Simulation summary

| Crystal | Space group | Method | Volume per atom [A^3/atom] |
|---|---|---|---|
| Ba6CuAu | P-31c, no. 163 | r2SCAN meta-GGA | 53.2 |
| ZrRuIr2 | P4/mmm | r2SCAN meta-GGA | 15.4 |
| NaMnPaN3 | C2/m, no. 12 | r2SCAN meta-GGA | 13.2 |
| La2MgNi3As4 | P-4m2, no. 115 | r2SCAN meta-GGA | 18.2 |
| Th2Rh3IrSi4 | P-4m2, no. 115 | r2SCAN meta-GGA | 17.2 |
| Ca2Ni3IrSn4 | P-4m2, no. 115 | r2SCAN meta-GGA | 20.0 |
| Cr3Al | Immm, no. 71 | r2SCAN meta-GGA | 13.3 |
| Rb3AgMn2Cl9 | P-3m1 | r2SCAN+U+rVV10 | 25.4 |
| InAlIrO6 | P-31c, no. 163 | r2SCAN meta-GGA | 10.9 |
| Zr3Pd2Al4 | C2/m, no. 12 | r2SCAN meta-GGA | 17.8 |
| Ti4Rh5Pt4 | I4/m | r2SCAN meta-GGA | 14.6 |
| HfAgB | P-3m1, no. 164 | r2SCAN meta-GGA | 14.7 |
| Ta6Ni16Si7 | Fm-3m, no. 225 | r2SCAN meta-GGA | 11.9 |
| Pd4Ag3Zn2 | C2/m, no. 12 | r2SCAN meta-GGA | 15.3 |
| NaCaMoF6 | P-31c, no. 163 | r2SCAN+U | 14.5 |
| TiPd2Au | P4/mmm, no. 123 | r2SCAN meta-GGA | 15.8 |
| Rh3Zn4 | R-3, no. 148 | r2SCAN meta-GGA | 13.3 |
| La2Ni | Cmcm, no. 63 | r2SCAN meta-GGA | 28.2 |
| La6Bi2TeSe3 | C2/m | r2SCAN+rVV10 | 31.7 |
| La8Co3Ni2 | C2/m, no. 12 | r2SCAN meta-GGA | 28.6 |
| HfTi2Ga4 | I4/mmm | r2SCAN meta-GGA | 16.4 |
| Tl3RuCl7 | Cm, no. 8 | r2SCAN+rVV10 | 27.8 |